Within r2SCAN, cubic BN (space group F$\bar{4}$3m) is found to have a Bader charge of B (on the site beside 4 N) of 2.24 e and a Bader charge of N (on the site beside 4 B) of -2.24 e.